We ran HSE06 hybrid DFT on a Ti dopant on a Hf site (TiHf) in polar orthorhombic hafnium oxide (space group Pca2$_{1}$) (charge +2, spin 1, about C1 symmetry, nucleus: Hf with 7 O at 2.10 to 2.22 Å, 3.26 Å from the atom with the most spin) (remark: hardly checked against measurements for such a metal; a lower, rearranged state exists; the electron may be partly the host's own; the isotropic part lacks core polarization) and found that its ¹⁷⁷Hf A-tensor eigenvalue of smallest magnitude is -6.78 MHz, its intermediate-magnitude principal value of the ¹⁷⁷Hf hyperfine tensor is -7.00 MHz and its ¹⁷⁷Hf principal hyperfine coupling constant (largest in magnitude) is -7.71 MHz.